- zinc-blende CuCl [F-43m], (110) surface, 3.8 Å film: r²SCAN+D3(BJ) (remark: doubtful: it includes the strain energy of another functional's geometry) γ_surf 0.27 J m⁻²
- Cd2 Mg1 Se1 Te2 [#8], (010) surface plane, 11.2 Å thick layer: PET-OMAD-S (machine-learned potential) γ_surf 0.30 J m⁻²
- PdSeS [Pca21], (100) surface, 5.8 Å film: DFT-PBEsol γ_surf 0.40 J m⁻²
- ordered Ge0.5Si0.5O2 [#65], (100) surface plane, 6.1 Å thick layer: r²SCAN+D3(BJ)-ATM γ_surf 1.25 J m⁻²
- ZnSnO3 [C2/m], (001) surface, 18.0 Å film: rigid-ion Morse (force field) γ_surf 1.07 J m⁻²
- NaBiSe2 [Fd-3m], (001) surface, 12.1 Å film: DFT (LDA) (remark: doubtful: it includes the strain energy of another functional's geometry) γ_surf 0.39 J m⁻²
- CoAuSi2 [Pmn21], (100) surface, 10.5 Å film: DFT-PBE γ_surf 1.30 J m⁻²
- Pd, (001) surface plane, 9.7 Å thick layer: DFT-PBEsol γ_surf 1.89 J m⁻² [lab value: Pd (fcc, Fm-3m): mean surface energy = 2.1 J/m²]
- 2H-AlP, (10-10) surface plane, 13.4 Å thick layer: DFT-PBEsol γ_surf 0.87 J m⁻²
- t-HfO2, (100) surface plane, 3.6 Å thick layer: PBE+rVV10L (remark: doubtful: it includes the strain energy of another functional's geometry) γ_surf 1.10 J m⁻²
- C54 TiSi2, (010) surface plane, 10.2 Å thick layer: PET-OMat-S (machine-learned potential) γ_surf 1.85 J m⁻²
- 4H-ZnSe [P63mc], (10-10) surface, 3.4 Å film: DFT (LDA) (remark: doubtful: it includes the strain energy of another functional's geometry) γ_surf 0.50 J m⁻² [lab value: ZnSe (F-43m): surface energy = 0.6 J/m² ((110) face, fracture energy, fracture experiments)]
- ordered W0.8Mo0.2 [#69], (010) surface plane, 6.7 Å thick layer: DFT-PBE γ_surf 3.27 J m⁻²
- LaAgCoGe2 (lanthanum silver cobalt germanide) [#119], (100) surface plane, 6.3 Å thick layer: DFT-PBEsol γ_surf 1.33 J m⁻²
- Fe2CoPd [Cmcm], (001) surface, 6.1 Å film: EAM (force field) γ_surf 1.65 J m⁻²
- ordered AlP0.5As0.5 [#156], (11-20) surface plane, 5.9 Å thick layer: PET-OMat-S (machine-learned potential) γ_surf 0.74 J m⁻²